formula & system & functional & remark & result \\
\hline
amorphous Al2O3 with 7.2 OH per nm² & reaction [CH3O3S]* + MoO2Cl2 → Cl* + [CH3O3S]MoO2Cl at a full inhibitor layer of methanesulfonic acid (bound by MeSO3H + OH* → CH3SO3* + H2O; 3.6 per nm²), less one molecule per cell,, 1.11 nm² cell, gas at 10 Pa & transition-state theory on optB88-vdW//r²SCAN+rVV10 & not checked against measurements; one patch of a glass that a learned potential made; the slab has a lower form; with estimated vibrations & log10 of the site-normalized net reaction rate in s⁻¹ at 250 °C, with competing channels neglected -4.8; log10 of the site-normalized net reaction rate in s⁻¹ at 400 °C, with competing channels neglected -3.8; log10 of the site-normalized net reaction rate in s⁻¹ at 550 °C, with competing channels neglected -3.2 \\
amorphous HfO$_2$ with 6.7×10¹⁴ OH/cm² & reaction O-H* + Hf(NMe2)4 → O-Hf(NMe2)3* + HNMe2 (Hf(NMe2)4 = tetrakis(dimethylamido)hafnium) at a full inhibitor layer of trichloro(propyl)silane (bound by Si(nPr)Cl3 + H* → SiC3H7Cl2* + HCl; 2.5 per nm²), 1.19 nm² cell, gas at 10 Pa & transition-state theory on rev-vdW-DF2//r²SCAN+rVV10 & not checked against measurements; a higher saddle may lie on the way; a surface atom is drawn up, over an unknown barrier; an unconfirmed saddle; one patch of a glass that a learned potential made; other bonds change too; the separated products may be too high; with estimated vibrations & log10 of the site-normalized net reaction rate in s⁻¹ at 150 °C, with competing channels neglected -22.0; log10 of the site-normalized net reaction rate in s⁻¹ at 250 °C, with competing channels neglected -19.0; log10 of the site-normalized net reaction rate in s⁻¹ at 350 °C, with competing channels neglected -17.0 \\
Ru (0001), bare & reaction [C6H17N2Si]* + Ru(C6H6)(chd) → [C6H17N2Si]Ru(C6H6)* + chd (Ru(C6H6)(chd) = (benzene)(1,3-cyclohexadiene)ruthenium) at a full inhibitor layer of bis(dimethylamino)dimethylsilane (bound by SiMe2(NMe2)2 → SiC6H17N2* + ½ H2; 1.9 per nm²), 1.57 nm² cell, gas at 10 Pa & transition-state theory on rev-vdW-DF2//r²SCAN+rVV10 & not checked against measurements; from a constrained structure, not a true saddle; the true top may be higher; with estimated vibrations & log10 of the site-normalized net reaction rate in s⁻¹ at 150 °C, with competing channels neglected -27.9; log10 of the site-normalized net reaction rate in s⁻¹ at 250 °C, with competing channels neglected -22.8; log10 of the site-normalized net reaction rate in s⁻¹ at 350 °C, with competing channels neglected -19.3 \\
amorphous SiO$_2$ with 4.1×10¹⁴ OH/cm² & reaction O-[C8H11O2Si]* + HfCl4 → O-HfCl3* + [C8H11O2Si]Cl at a full inhibitor layer of trimethoxy(phenyl)silane (bound by SiPh(OMe)3 + H* → SiC8H11O2* + CH4O; 2.1 per nm²), 1.45 nm² cell, gas at 10 Pa & transition-state theory on r²SCAN+rVV10 & not checked against measurements; one patch of a glass that a learned potential made; the slab has a lower form; with estimated vibrations & log10 of the site-normalized net reaction rate in s⁻¹ at 150 °C, with competing channels neglected -17.6; log10 of the site-normalized net reaction rate in s⁻¹ at 250 °C, with competing channels neglected -12.4; log10 of the site-normalized net reaction rate in s⁻¹ at 350 °C, with competing channels neglected -10.6 \\
amorphous Si3N4 with 4.3 NH2 and 4.3 NH per nm² & reaction [C4H10O3Si]H* + HfCp(NMe2)3 → [C4H10O3Si]Hf(C5H5)(NMe2)2* + HNMe2 (HfCp(NMe2)3 = (cyclopentadienyl)tris(dimethylamido)hafnium) at a full inhibitor layer of butyltrihydroxysilane (bound by Si(nBu)(OH)3 + NH2* → SiC4H11O3* + NH3; 3.4 per nm²), less one molecule per cell,, 1.16 nm² cell, gas at 10 Pa & transition-state theory on optB88-vdW//r²SCAN+rVV10 & not checked against measurements; its edge-sharing tetrahedra may be unusually reactive; one patch of a glass that a learned potential made; the reference layer relaxed to a lower form; the slab has a lower form; with estimated vibrations & log10 of the site-normalized net reaction rate in s⁻¹ at 150 °C, with competing channels neglected 4.1; log10 of the site-normalized net reaction rate in s⁻¹ at 250 °C, with competing channels neglected 4.1; log10 of the site-normalized net reaction rate in s⁻¹ at 350 °C, with competing channels neglected 4.0 \\
W (110), bare & reaction [C4H10O3P]* + Mo(PhEt)2 → [C4H10O3P]Mo(PhEt)* + PhEt (Mo(PhEt)2 = bis(ethylbenzene)molybdenum) at a full inhibitor layer of butylphosphonic acid (bound by BuPO3H2 → PC4H10O3* + ½ H2; 5.4 per nm²), less one molecule per cell,, 1.48 nm² cell, gas at 10 Pa & transition-state theory on rev-vdW-DF2//r²SCAN+rVV10 & not checked against measurements; from a constrained structure, not a true saddle; the reference layer relaxed to a lower form; with estimated vibrations & log10 of the site-normalized net reaction rate in s⁻¹ at 150 °C, with competing channels neglected -37.5; log10 of the site-normalized net reaction rate in s⁻¹ at 250 °C, with competing channels neglected -30.9; log10 of the site-normalized net reaction rate in s⁻¹ at 350 °C, with competing channels neglected -26.4 \\